CaY2O4 (space group Fd-3m, cubic), lead atom occupying an yttrium lattice site, 1/16 substitution; HSE06+SOC; calculated largest gap near E_F 2.838 eV; calculated energy gap between occupied and unoccupied states 1.123 eV; total spin moment per cell 1.002 Bohr magnetons; largest atomic spin magnetic moment 0.264 Bohr magnetons; maximum on-site orbital magnetic moment (absolute value) 0.002 Bohr magnetons
Cs2NaScH6, (110) film, about 9 Å thick; HSE06; electron affinity 1.75 eV
Ba3SiGe2O9 (space group R-3m, rhombohedral); evGW@r²SCAN; calculated electronic band gap 4.66 eV
Y3Ga (space group Cmmm); r2SCAN; calculated electronic band gap 0.00 eV
Y2NiGe6 (space group Amm2, orthorhombic); PBEsol; N(E) within ~0.2 eV of E_F 0.259 states/eV per atom
ZrGeO4 (space group I4_1/a, tetragonal), rhenium atom occupying a germanium lattice site, 1/8 substitution; r²SCAN+D3(BJ); energy of substitution 3.14 eV
NiAg4Al5 (space group Pm, monoclinic), silicon atom occupying an aluminum lattice site (site 1 of 5), 1/20 substitution; HSE06; N(E) within ~0.4 eV of E_F 0.220 states/eV per atom
MnFeNi2 (11-20) surface (space group R3m, rhombohedral), thickness t = 6.1 Å; PBEsol (remark: doubtful); N(E) within ~0.2 eV of E_F 1.227 states/eV per atom; near-E_F spin polarization -19.70 %; largest atomic spin magnetic moment 3.371 Bohr magnetons
Ba2LuWO6 (110) surface (space group Fm-3m, cubic), thickness t = 11.7 Å; HSE06; N(E) within ~0.2 eV of E_F 0.328 states/eV per atom
HfZrAuAg (space group P4mm, tetragonal), neutral zirconium antisite on the hafnium site, 32-atom simulation cell; r2SCAN; avg. 1NN radial relaxation around the defect (+ outward, − inward) 0.008 Å; largest displacement magnitude among host-lattice atoms 0.013 Å
SrPb2F6 (space group Immm), (001) surface, 12.4 Å film; HSE06; electron affinity 1.62 eV
MnRh2Al3 (space group P4/mmm); PBEsol; heat of formation -0.80 eV atom⁻¹
β-SeO2, iridium atom occupying a selenium lattice site (site 2 of 2), 1/8 substitution; LDA (remark: doubtful: it includes the strain energy of another functional's geometry); energy of substitution 2.65 eV
YMnSiN (100) surface (space group P4/nmm, tetragonal), thickness t = 5.4 Å; HSE06; calculated electronic band gap 0.00 eV
KCrS2 (10-10) surface (space group P-3m1, trigonal), thickness t = 6.2 Å; HSE12 (remark: doubtful: it includes the strain energy of another functional's geometry); specific surface energy 0.53 J/m2
face-centered cubic Au, substitutional niobium, 1/27 substitution; r2SCAN; a-axis lattice constant 4.126 Å; doped-site bond distance d_avg, averaged over the 12 nearest neighbours 2.887 Å; change in average atomic volume 0.238 %